CdSiF₆ [Fm-3m, No. 225] by r²SCAN+D4 => heat of formation -3.1 eV/atom
LiYF₄ [P4/mmm, No. 123] by DFT-PBEsol => heat of formation -3.7 eV/atom
GaAl₂N₃ [P-3m1, No. 164] by DFT-r2SCAN => lowest Γ-point phonon frequency excluding acoustic modes (imaginary reported as negative) 161.3 1/cm, κl,avg (300 K) 22.13 W/mK, κ_lat ⊥ c at 300 K 22.98 W/mK, lattice thermal conductivity in the c direction at 300 K 20.44 W/mK, directionally averaged lattice thermal conductivity at 300 K without isotope scattering 22.28 W/mK
SrZn₂P₂ [P-3m1, No. 164], at p = 6 GPa by vdW-DF-C09 => me* 0.32 m_0